Computed values

a 5-layer stack of InSe in AbbA BccB CaaC BccB AbbA stacking (sites lettered from the bottom, anions in capitals) was studied in rev-vdW-DF2 (remark: not checked against measurements), where its lattice constant (fixed at the lone layer's) equals 4.035 Å, its electrostatic potential step (vacuum above minus below) equals 0.0 mV and its out-of-plane 2D polarization (positive upward) equals 0.000 pC/m.
a 3-layer stack of α-In2Se3-type In2S3 (fourfold side down) in AbBcA BaAcB AbBcA stacking (site order: bottom to top, uppercase = anion) was studied in r2SCAN+rVV10, where its lattice constant (fixed at the lone layer's) equals 3.868 Å.
Within DFT (LDA), a HfSSe (S-Hf-Se from the bottom) on ZrS2 bilayer sliding from AbC AcB to AbC BaC stacking (atomic planes listed from the bottom, A/B/C for anions, layers strained to share one in-plane unit cell) (remark: not checked against measurements) is found to have a lattice constant of 3.613 Å, a change in the electrostatic potential step (vacuum above minus below) of -108.0 mV, a switchable 2D polarization (half the magnitude of the change in the vertical dipole per area) of 0.478 pC/m, a sliding barrier (out of AbC AcB stacking) of 11.36 meV per unit cell, a sliding barrier per area (out of AbC AcB stacking) of 1.005 meV/Å² and a sliding barrier (out of AbC BaC stacking) of 9.33 meV per unit cell.
a 6-layer stack of BN in Ab Bc Ca Bc Ab Bc stacking (site order: bottom to top, uppercase = anion) was studied in rev-vdW-DF2 (remark: not checked against measurements), where its lattice constant (fixed at the lone layer's) equals 2.509 Å, its electrostatic potential step (vacuum above minus below) equals 133.1 mV and its out-of-plane 2D polarization (positive upward) equals 1.178 pC/m.
Within r2SCAN+rVV10, a bilayer of ZrSSe (Se-Zr-S from the bottom) on ZrSSe (S-Zr-Se from the bottom) sliding from AbC AbC to AbC BcA stacking (site order: bottom to top, uppercase = anion) (remark: not checked against measurements) is found to have a lattice constant (fixed at the lone layer's) of 3.733 Å, a magnitude of the electrostatic potential step across a lone ZrSSe layer on this lattice of 0.072 V, an interlayer binding energy (in AbC AbC stacking) of 17.73 meV/Å², a sliding barrier (out of AbC AbC stacking) of 29.67 meV per unit cell, a sliding barrier per area (out of AbC AbC stacking) of 2.458 meV/Å² and a sliding barrier (out of AbC BcA stacking) of 4.24 meV per unit cell.
a PtSSe (Se-Pt-S from the bottom) on ZrS2 bilayer as its top layer slides from the AbC AbC into the AbC BcA stacking (atomic planes listed from the bottom, A/B/C for anions, layers strained to share one in-plane unit cell) was studied in optB86b-vdW (remark: not checked against measurements), where its lattice constant equals 3.639 Å, its change in the electrostatic potential step (vacuum above minus below) equals 25.3 mV and its switchable 2D polarization (half the magnitude of the change in the vertical dipole per area) equals 0.112 pC/m.
an AbA–CaC–BcB–CaC–AbA-stacked 5-layer MoSe2 (site order: bottom to top, uppercase = anion) was studied in r2SCAN+rVV10, where its lattice constant (fixed at the lone layer's) equals 3.302 Å, its electrostatic potential step (vacuum above minus below) equals 0.0 mV and its out-of-plane 2D polarization (positive upward) equals 0.000 pC/m.
Within r2SCAN+rVV10, a HfSSe (Se-Hf-S from the bottom) on HfSe2 bilayer as its top layer slides from the AbC AbC into the AbC BcA stacking (atomic planes listed from the bottom, A/B/C for anions, layers strained to share one in-plane unit cell) (remark: not checked against measurements) is found to have a lattice constant of 3.716 Å, a biaxial strain of the HfSe2 layer of -0.85 %, a biaxial strain of the HfSSe (Se-Hf-S from the bottom) layer of 0.81 %, a magnitude of the electrostatic potential step across a lone HfSSe layer on this lattice of 0.069 V, a change in the electrostatic potential step (vacuum above minus below) of -0.5 mV and a switchable 2D polarization (half the magnitude of the change in the vertical dipole per area) of 0.002 pC/m.